* ScInO3 (space group R-3), (0001) surface, 14.3 Å film: DFT-LDA electron affinity 3.7 eV
* ferroelectric orthorhombic hafnium oxide(100) surface, thickness t = 13.2 Å: r²SCAN electron affinity 2.7 eV; vs experiment: HfO2 (phase not stated): electron affinity 2.5 eV
* SnGeN2 (space group Ima2), (010) surface, 7.8 Å film: RPBE electron affinity 3.3 eV
* LiBeBO3(010) surface (space group P-1), thickness t = 7.9 Å: HSE06@PBE electron affinity 1.2 eV